First-principles data

gas-phase reaction Hf(MeCp)2(CH3)2 + cyclo[NHSiH2NHSiH2] → Hf(cyclo[NSiH2NHSiH2])(MeCp)(CH3)2 + MeCpH, second reactant: a molecular model of a silazane ring of two Si; surface modeled: silicon nitride; MeCpH: 1-methylcyclopentadiene
functional: ωB97X-D3(BJ)
Hf–N internuclear separation for the new bond in the first-listed product: 2.03 Å
Mayer bond order of the new Hf-N bond in the first product: 0.96
Hirshfeld charge q(Hf) in the first product: 0.67 e
length of the new hydrogen–carbon bond in the second reaction product: 1.11 Å
Mayer bond order of the new H-C bond in the second product: 0.92

C interstitial at the asymmetric Σ75 (3 -4 0)/(2 -11 10) grain boundary in fcc Cu (misorientation 52.2°), site ranked 37 of 70 by stability with a machine-learned interatomic potential (1 = most stable), 1.04 solute atoms/nm²
functional: RPBE
remark: not checked against measurements; may depend on the cell's size
energy of segregation from the most favorable bulk Cu site (negative for exothermic segregation): -0.33 eV

zinc-blende Si0.5Ge0.5, F_i, an ordered alloy, charge -1, C3v symmetry, local vibrational mode: the 2nd highest of 3, in a phonon gap
functional: r²SCAN
remark: its lab check passed, but had no case like this; the cell may be too small; may depend on the cell's size and k-points
harmonic frequency ω: 271 1/cm
harmonic wavenumber for ²⁸Si → ³⁰Si substitution at a site 1.85 Å from the F atom of the defect: 268 1/cm

gas-phase ion-pair formation e⁻ + InF3(NCMe) → InF2(NCMe)⁺ + F⁻ + e⁻, NCMe: acetonitrile
functional: r²SCAN-D4//ωB97X-D3(BJ)
remark: not checked against measurements
thermochemical threshold at 0 K: 8.61 eV